Simulation summary

compound & symmetry & case & method & remark & result \\
\hline
Ru_Al substitutional defect at the coincidence-site interface of RuAl(110) and TiN(111) with Ti termination of TiN & - & substituting on the most open Al site, one antisite atom per 1.64 nm², matched at 13:21 surface cells, rotated by 11.3°, TiN strained by 1.7% and -1.2% & r2SCAN meta-GGA & not checked against measurements; an idealized interface, with no sites tried inside the TiN & impurity segregation energy with respect to a substitutional lattice site in bulk RuAl (negative if bound) -0.40 eV \\
a free-standing (100) film of 8 cation layers cut from tetragonal (P42/nmc) ZrO2 & - & indexed on a 3.6 × 3.6 × 5.2 Å cell, with 1 H2O taken up on each face per 37 Å² cell & LDA on r2SCAN+rVV10 geometries & the same calculation in r2SCAN+rVV10 missed its lab check; it may have no barrier to the lower form; rough, as the bare film leaves this phase; only metastable & adsorption energy per H2O relative to the bare film (negative if favorable) -1.630 eV \\
TaSiAs & P4/nmm, no. 129 & r2SCAN structure & LAK + Boltzmann transport with a constant relaxation time & the same calculation in r2SCAN missed its lab check on Hall coefficients for a constant mean free path; the mean Hall coefficient's sign depends on the scattering that is assumed & ordinary low-field Hall coefficient RH for B ∥ a at 295 K (negative for electrons) -3.25 ×10⁻¹⁰ m³/C; ordinary Hall coefficient R0 in the low-field limit (T = 295 K, H ∥ c, negative for electrons) -4.05 ×10⁻¹⁰ m³/C; orientationally averaged weak-field ordinary Hall coefficient at 295 K -3.52 ×10⁻¹⁰ m³/C \\
reaction of [TiCl3(OH)(H2O)2] with H⁺ and Cl⁻ in water to give [TiCl4(H2O)2] and H2O & - & - & PBE0-D3(BJ)/SMD//B3LYP-D4 with no outer waters and a literature proton hydration energy & not checked against measurements, and ωB97M-V/SMD's mean absolute error on binding constants is 8.1 log units & base-10 logarithm of the equilibrium constant at 25 °C 2.8 \\
monoclinic (P21/c) Hf0.5Zr0.5O2 with La on 6.25% of the cation sites, Si on 3.12% of the cation sites and compensating vacancies on 1.56% of the O sites & - & stress-free, one quasi-random Zr15Hf14La2SiO63 cell & r2SCAN+rVV10 & - & average dynamical charge of La, Born (transverse) 4.26 e; average dynamical charge of Hf, Born (transverse) 5.14 e; average dynamical charge of Zr, Born (transverse) 5.24 e; average dynamical charge of Si, Born (transverse) 3.87 e; average dynamical charge of O, Born (transverse) -2.58 e \\
Al at the coincidence interface of Ir(111) with N-terminated TiN(111) & - & one solute atom per 1.02 nm², matched at 16:13 surface cells, rotated by 13.9°, TiN strained by 0.8% and 0.8% & r2SCAN meta-GGA & not checked against measurements; an idealized interface, with no sites tried inside the TiN & min E_seg vs. substitutional solute in bulk Ir (E_seg < 0: segregation favored) -0.81 eV \\
clean Si0.75Ge0.25(001)-(2×1), coherently strained to the Si lattice constant (−1.0%) & - & reaction PH3(g) → PH2* + H* (dissociative adsorption) at the two atoms of one dimer (bare Si and bare Si), 2.36 nm² cell & r2SCAN+rVV10 & one random arrangement of the alloy & product-state bond length of the newly formed P–Si bond 2.27 Å; product-state bond length of the newly formed H–Si bond 1.49 Å \\
rearranged form of fluorinated wurtzite ZnO(10-10), with F & - & 1.34 nm² cell & HSE06//r2SCAN+rVV10 & - & vacuum-referenced VBM of the slab's upper half -8.47 eV; lowest unoccupied state in the upper half of the slab, referenced to the vacuum level -5.35 eV \\
PtSn4 & Ccce & r2SCAN structure, axes c < a < b & LAK + Boltzmann transport with a constant mean free path & not checked against measurements & transverse orbital magnetoresistance ratio averaged over three axes for field times mean free path of 100 T nm 5.3 %; transverse orbital magnetoresistance ratio averaged over three axes for field times mean free path of 1000 T nm 140 %; longitudinal orbital magnetoresistance Δρ/ρ at Bℓ = 100 T nm, averaged over three axes 1.7 %; longitudinal orbital magnetoresistance Δρ/ρ at Bℓ = 1000 T nm, averaged over three axes 23 % \\
gaseous RhOCl2 & - & name: dichlorooxorhodium & binary-encounter-Bethe (BEB) theory on Hartree-Fock orbitals with an ωB97M-V threshold & not checked against measurements; Hartree-Fock's electronic state may differ from DFT's & maximum total electron ionization cross section σ_max 11.0 Å²; energy of the electron-impact ionisation cross-section maximum 82 eV \\
La3Sn5 & Cmcm, no. 63 & r2SCAN structure, axes b < a < c & HSE06 + Boltzmann transport with a constant mean free path & the same calculation in r2SCAN missed its lab check & ordinary low-field Hall coefficient RH for B ∥ a at 295 K (negative for electrons) -6.63 ×10⁻¹⁰ m³/C; weak-field ordinary Hall coefficient at 295 K with the magnetic field along the b axis -11.9 ×10⁻¹⁰ m³/C; ordinary Hall coefficient R0 in the low-field limit (T = 295 K, H ∥ c, negative for electrons) -3.78 ×10⁻¹⁰ m³/C; orientationally averaged weak-field ordinary Hall coefficient at 295 K -7.45 ×10⁻¹⁰ m³/C \\
TiB2 & P6/mmm, no. 191 & hydrogen diffusing interstitially, no tunneling, in the slowest direction, along [001] & r2SCAN + harmonic transition-state theory & not checked against measurements & log10 diffusivity (m²/s, T = 100 °C) -27.3; log10 diffusivity (m²/s, T = 400 °C) -17.7; log10 diffusivity (m²/s, T = 800 °C) -13.3; Arrhenius activation energy Ea of diffusion at 400 °C 1.59 eV; common logarithm of the diffusion frequency factor D₀ in m²/s at 400 °C -5.8 \\